DFT results

hexagonal La2O3 (P-3m1), interstitial H next to interstitial O, in its lowest form at each charge / DD-r2SCAN (remark: not checked against measurements) / (-1/+1) defect level above the top of the valence band: 2.25 eV / pressure derivative of the (+1/-1) level position above the valence-band maximum: 15 meV/GPa / pressure coefficient of EC − ε(+1/-1): -12 meV/GPa
amorphous InGaZnO_x (In/Ga/Zn molar ratio 3/1/1), In atom (bonded to 6 O at 2.06 to 2.35 Å), defect-free, quenched sample 2 / LAK on r2SCAN geometries (remark: such values missed their lab check, which had only other elements; a learned potential made the glass) / ¹¹⁵In quadrupole coupling C_Q (eQV_zz/h): -257 MHz
dissociation of gas-phase GeHBr2⁺ into GeHBr⁺ and Br / ωB97M-V//ωB97X-D3(BJ) (remark: not checked against measurements) / dissociation energy at 0 K: 3.16 eV
V_O near the a-SiO2/a-InGaZnO4 interface, 3.1 Å into the amorphous InGaZnO4 from interface 2, total charge +1, reaction: H in the O vacancy → the vacancy + H on a nearby anion / r2SCAN meta-GGA (remark: one path at one site in one model; the products have a lower arrangement; not checked against measurements) / backward barrier: 0.56 eV / energy of the final state relative to the initial state: 0.40 eV
amorphous In-Ga-Zn oxide (In:Ga:Zn = 2:1:3), In atom (bonded to 4 O and 1 H; to 5 O without the defect; 1.79 Å from the defect) at an O vacancy holding one H (charge +1; as H on metal; the missing O was bonded to 2 In and 2 Zn; nearest metals In at 1.9 Å, Zn at 1.9 Å, In at 2.4 Å, Zn at 2.4 Å and Zn at 3.7 Å) / r2SCAN meta-GGA (remark: not checked against measurements; a learned potential made the glass; without the cell's charged background, about 0.2 eV higher per unit of positive charge; with the core hole its sign may differ) / initial-state In 1s binding energy relative to the average for indium in the defect-free film: 0.06 eV / In 1s binding energy shift in the initial-state approximation, relative to the same atom without the defect: 0.29 eV
SH⁻ formation from gaseous Al(SH)2 by electron-induced ion-pair dissociation, leaving Al(SH)⁺ / ωB97M-V//ωB97X-D3(BJ) (remark: not checked against measurements) / 0 K thermochemical limit for the reaction: 8.42 eV
cubic diamond (carbon), Ge-vacancy complex (GeC–VC), net spin 1 μB at charge +1 and 2 μB at charge 0 / HISS / generalized coordinate change ΔQ, charge states +1/0: 0.41 amu^½ Å / largest atomic displacement between the +1 and 0 charge states: 0.04 Å
bare (0001) surface of α-Al2O3, surface Al atom (bonded to 3 O, and to N of the adsorbate; 0.4 Å above the adsorbate-free surface's top heavy atom) beside intact adsorbed trisilylamine, coverage 0.73 per nm² / r2SCAN ΔSCF on r2SCAN+rVV10 geometries (remark: its lab check passed, but had no case like this; its calibration, in a metal, may not carry over; at best metastable, as a reacted form is lower) / Al 2p3/2 core-electron binding energy (CEBE) from the adsorbate-free substrate's vacuum level on a scale anchored to one measured line: 78.68 eV